Computed values

## Ca2CdPd2 (space group Immm)
DFT-r2SCAN results
average volume per atom: 22.6 Å3/atom

## Ga2Se2TiZr (space group P4mm)
r²SCAN+rVV10 results
average volume per atom: 18.1 Å3/atom